Calculated properties

MACE-MPA-0 (machine-learned potential) gives a neutral magnesium-on-tin antisite defect in SnMgSi2O6 [C2/c] (60-atom supercell, referenced to the pure elements) a formation energy E_f of -2.70 eV.

PBEsol+DMFT gives MoTa2(001) surface [P4/nmm] (9.8 Å thick film) a max. long-lived d moment (PM state) of 0.036 Bohr magnetons, a largest instantaneous d-electron local moment of 1.748 Bohr magnetons and a ratio of the quasiparticle effective mass to the band mass of 1.026.

r²SCAN gives substitutional chlorine on the sulfur site in stannite-type copper zinc germanium sulfide (Cl doping level: 12.5%) a calculated energy separation between the highest filled and lowest empty states of 0.000 eV.

r²SCAN predicts that Bi2Si3O9 [P63/m] has an E_f of -2.45 eV atom⁻¹.

DFT-LDA gives Al4In2N3P3 [P3m1] a calculated energy separation between the highest filled and lowest empty states of 0.000 eV.

N12 gives substitutional bismuth on the titanium site (site 1 of 3) in Al2NbTi3N2 [P3m1] (1-in-12 replacement) a near-Fermi-level density of states (DOS, window half-width ≈ 0.4 eV) of 0.465 states/eV per atom.

GGA-PBEsol gives P substituting for Se in a sheet of TeSe2 (1 in 24) a substitution energy E_sub of 0.88 eV.

GGA-PBEsol predicts that substitutional antimony on the germanium site in stannite copper cadmium germanium selenide [I-42m] (1-in-4 replacement) has a calculated energy separation between the highest filled and lowest empty states of 0.000 eV.

r2SCAN+D3(BJ)-ATM gives a 2D sheet of AsP an EA of 3.95 eV.

GGA-PBEsol predicts that Zn3Cd2Se2Te3 [Cm] has a calculated bandgap energy of 0.22 eV.

MS-PBEl predicts that substitutional bromine on the tellurium site (next to 2 Mo and 1 Re) in ReVMo2Te8 [Pmm2] (Br doping level: 12.5%) has a near-Fermi-level density of states (DOS, window half-width ≈ 0.4 eV) of 0.388 states/eV per atom, a spin polarization ratio near the Fermi energy of -17.43 % and a maximum site-projected spin moment of 1.065 Bohr magnetons.

r2SCAN+rVV10 gives substitutional ruthenium on the silver site in AgNCO [P21/m] (1-in-8 replacement) a calculated width of the largest electronic gap close to EF of 0.987 eV and a calculated energy separation between the highest filled and lowest empty states of 0.987 eV.

HSE gives AlLuY2O6 [R-3] a unit cell dimension a of 5.606 Å and a cell parameter along the c axis of 13.38 Å.

HSE predicts that HgBa2AsSb(010) surface [P21/m] (14.1 Å thick film) has an ionization potential of 4.04 eV.

AM05 gives Ta2Nb2HfC5 [C2/m] a near-Fermi-level density of states (DOS, window half-width ≈ 0.4 eV) of 0.289 states/eV per atom.

HISS predicts that CoLaN3(010) surface [C2/m] (4.0 Å thick film) has a calculated Eg^dir of 1.886 eV.

HSE gives a neutral vacancy on the arsenic sublattice in In3AgAs2Se2 [P-4m2] (32-atom supercell, referenced to the pure elements) a formation energy E_f of 3.00 eV.

GGA-PBEsol gives substitutional copper on the iridium site in IrLaSiP [P4/nmm] (1-in-8 replacement) a substitution energy E_sub of 1.81 eV.

r2SCAN+rVV10 predicts that a neutral iron-on-vanadium antisite defect in GaFeV3Se8 [R3m] (simulation box of 26 atoms) (remark: doubtful: the cells may differ in a second way, such as a distortion that only some of them made, so their differences needn't come from the stated change) has a near-Fermi-level density of states (DOS, window half-width ≈ 0.4 eV) of 0.404 states/eV per atom, a spin polarization ratio near the Fermi energy of 47.60 %, a total magnetization of the cell of 16.99 Bohr magnetons and a maximum site-projected spin moment of 3.201 Bohr magnetons.

GGA-PBEsol predicts that Cs2TeI4(101) surface [I4/mmm] (6.4 Å thick film) has a surface energy σ of 0.06 J/m².

vdW-DF3-opt1 gives substitutional copper on the gold site in AuBa [Pnma] (1-in-16 replacement) (remark: doubtful: it includes the strain energy of another functional's geometry) a substitution energy E_sub of 1.45 eV.

r²SCAN predicts that a neutral nickel-on-vanadium antisite defect in InNi6V [P4/mmm] (simulation box of 32 atoms) has a near-Fermi-level density of states (DOS, window half-width ≈ 0.4 eV) of 0.768 states/eV per atom, a spin polarization ratio near the Fermi energy of -34.11 %, a total magnetization of the cell of 3.894 Bohr magnetons and a maximum site-projected spin moment of 0.937 Bohr magnetons.

GGA-PBEsol predicts that Ni4Pt5Co4 [I4/m] has a near-Fermi-level density of states (DOS, window half-width ≈ 0.4 eV) of 1.193 states/eV per atom, a spin polarization ratio near the Fermi energy of -54.63 %, a Hill-averaged shear modulus GH of 103.2 GPa, an isotropic Young's modulus in the Voigt–Reuss–Hill (VRH) scheme of 271.6 GPa, a c11 of 346.7 GPa and a c12 of 192.6 GPa.

HSE gives TiNb3 [Fm-3m] a near-Fermi-level density of states (DOS, window half-width ≈ 0.2 eV) of 1.468 states/eV per atom and a Fermi-surface average of vF of 4.831 10⁵ m/s.